Simulation summary

Within r²SCAN, Cs2NaIrH6 (space group P-3m1, no. 164) is found to have an average electron effective mass of 0.48 mₑ. Within r²SCAN, K3BiO4 (space group P-1, no. 2) is found to have an electron density-of-states effective mass of 0.66 mₑ, an effective density of states in the conduction band at 300 K of 1.4e+19 cm^-3, an energy of the next conduction band above the lowest one of 1.13 eV, a hole effective mass mh* of 6.1 mₑ, a hole DOS mass mdh of 9.5 mₑ and a Nv at 300 K of 7.3e+20 cm^-3.